Simulation summary

## bare W(110) against amorphous Si3N4 having 4.3 NH2 and 4.3 NH sites per nm², initial uptake of HfCl4 after the inhibitor (dimethylamino)trimethylsilane (100 Pa; a full layer wherever it stays), at 10 Pa precursor
transition-state theory on r²SCAN+rVV10 (no better than guessing on published processes) results
remark: this method missed its lab check on sticking probabilities; first steps on ideal surfaces, not a film's selectivity; one patch of a glass that a learned potential made; the slab has a lower form; this approach missed its lab check on selectivity; uptake on Si3N4 may be too high; uptake on W(110) is rough
log10 of the uptake rate on W(110) over that on Si3N4 (150 °C): -4.2
log10 of the uptake rate on W(110) over that on Si3N4 (250 °C): -4.3
log10 of the uptake rate on W(110) over that on Si3N4 (350 °C): -4.4